Cd2HgMg6 in #189 was studied in r2SCAN, where its Bader partial charge averaged over Mg sites equals 1.39 e, its Bader partial charge averaged over Hg sites equals -3.10 e and its Bader partial charge averaged over Cd sites equals -2.63 e.

CsCl-type ZnZr was studied in r2SCAN, where its Bader partial charge averaged over Zr sites equals 1.10 e and its Bader partial charge averaged over Zn sites equals -1.10 e.

Within r2SCAN, Ru3V2Zr in #123 is found to have a Bader partial charge averaged over Zr sites of 1.32 e, a Bader partial charge averaged over V sites of 1.14 e and a Bader partial charge averaged over Ru sites of -1.20 e.

Within r2SCAN, Li6H4O in #63 is found to have a Bader partial charge averaged over Li sites of 0.87 e, a Bader partial charge averaged over O sites of -1.73 e and a Bader partial charge averaged over H sites of -0.87 e.

Within r²SCAN+rVV10, NaCdInCl4 in P21/m is found to have a Bader partial charge averaged over Na sites of 0.89 e, a Bader partial charge averaged over Cd sites of 1.13 e, a Bader partial charge averaged over In sites of 0.83 e and a Bader partial charge averaged over Cl sites of -0.71 e.

NiZr5As3 in #193 was studied in r2SCAN, where its Bader partial charge averaged over Zr sites equals 1.25 e, its Bader partial charge averaged over Ni sites equals -1.25 e and its Bader partial charge averaged over As sites equals -1.67 e.

Within r2SCAN, Al2Ir2Fe2TaTi in #115 is found to have a Bader partial charge averaged over Ti sites of 1.48 e, a Bader partial charge averaged over Ta sites of 1.37 e, a Bader partial charge averaged over Fe sites of -0.55 e, a Bader partial charge averaged over Ir sites of -2.83 e and a Bader partial charge averaged over Al sites of 1.96 e.

CrV12Ge3 in #47 was studied in r2SCAN, where its Bader partial charge averaged over V sites equals 0.42 e, its Bader partial charge averaged over Cr sites equals -0.79 e and its Bader partial charge averaged over Ge sites equals -1.40 e.